Crystal	Space group	Case	Method	Work function [eV]
InSn4Bi	C2/m, monoclinic	(112) surface	RPBE	3.78
ScPd	Pm-3m, cubic	(211) surface	DFT (r2SCAN)	3.35